Compound	Symmetry	Case	Theory	Remark	Result	measured
AlGaSb2	P-4m2	-	PBE+D4	-	V/N 29.0 A^3/atom	-
tetragonal BaIn4 (100)	I4/mmm	d_slab = 9.9 Å	PBEsol	-	surface energy σ 0.58 J/m^2	-
monoclinic Ga4PNAs2	Pm	-	PBE	-	average distance from P to its 4 nearest neighbors 2.390 Å; average distance from N to its 4 nearest neighbors 2.136 Å	-
orthorhombic Zr2Pt2Si3Ge	Pmm2	-	MACE-MPA-0 (machine-learned potential)	-	V/N 16.9 A^3/atom	-
Pb4Sn4S4TeSe3	I4/mmm	-	LDA	-	ΔEf -0.48 eV/atom	-
tetragonal BaAl4	I4/mmm	-	WC	-	DOS within ~0.2 eV of EF 0.275 states/eV per atom	-
thiospinel CuCr4FeS8	-	substitutional P impurity at the S site (next to 3 Cr and 1 Cu), doped with 6.25% phosphorus	PBEsol	not the ground state	cell parameter a 9.707 Å; mean distance between the dopant and its 4 nearest neighbours 2.290 Å; ΔV_atom/V_atom -0.278 %	-
monoclinic ordered Mg0.6Zn0.4O	C2/m	-	MACE-MPA-0 (machine-learned potential)	without LO-TO splitting	highest-frequency Γ mode without LO–TO splitting 535 cm⁻¹	-
Sb4Se3Te3	P2/m	sheet, 1 layer	r2SCAN+rVV10	-	calculated electronic band gap 0.41 eV	bulk Sb2Se1.5Te1.5 (alloy): optical gap = 0.09 eV (optical properties)
GeSi2N4	P21/m	(010) surface, 7.4 Å film	PBEsol	-	E_vac − E_VBM 5.87 eV	-
orthorhombic TiWO5	Pmn21	-	MACE-MPA-0 (machine-learned potential)	without LO-TO splitting	highest-frequency Γ mode without LO–TO splitting 880 cm⁻¹	-
orthorhombic Ge2N2O (010)	Cmc21	d_slab = 11.7 Å	HSE06@PBE	-	E_vac − E_VBM 7.52 eV	-
orthorhombic KLaC2O6 (100)	Pmn21	d_slab = 7.7 Å	PBEsol	-	surface energy σ 0.75 J/m^2	-
hexagonal Laves phase HfCr2	-	-	r2SCAN	-	V/N 14.6 A^3/atom	-
trigonal MgCdSSe (11-20)	P3m1	d_slab = 12.5 Å	revPBE	-	calculated electronic band gap 2.01 eV	-
trigonal Ti2ZrSSe5	P3m1	neutral S-site vacancy, 36-atom supercell	GFN1-xTB (tight binding)	-	DOS within ~0.4 eV of EF 0.903 states/eV per atom	-
delafossite PdCoO2	R-3m	substitutional Cu impurity at the Pd site, doped with 25% copper	WC	-	DOS within ~0.4 eV of EF 0.326 states/eV per atom	-
Ca2CuO2Br2	I4/mmm	sheet, 2 layers	r2SCAN+D3(BJ)	-	calculated electronic band gap 0.00 eV	-
BaMg2P2	P-3m1	(11-20) surface, 6.6 Å film	PBE	-	CBM depth below vacuum 2.99 eV	-
α-cadmium sulfate	-	substitutional P impurity at the O site (site 3 of 3), 1 in every 16 substituted	r2SCAN	-	total spin magnetic moment of the cell 1 μB; largest atomic spin magnetic moment 0.342 μB	-
tetragonal ordered AlAs0.5Sb0.5 (100)	P-4m2	d_slab = 14.8 Å	HSEsol	-	calculated electronic band gap 1.15 eV	-
orthorhombic GeSc2SeTe3 (010)	Imm2	d_slab = 8.6 Å	r2SCAN	doubtful: it includes the strain energy of another functional's geometry	surface energy σ 0.32 J/m^2	-
monoclinic ordered Sn0.25Si0.75O2	C2	-	r2SCAN+D3(BJ)	doubtful: it includes the strain energy of another functional's geometry	ΔEf -2.63 eV/atom	-
trigonal CoCuGa3	P3m1	-	SevenNet-0 (machine-learned potential)	-	polycrystalline shear modulus in the Voigt-Reuss-Hill approximation 26.45 GPa; Hill Young's modulus EH 73.45 GPa; C11 141.2 GPa; C12 93.74 GPa; C13 81.08 GPa; C33 198.1 GPa	-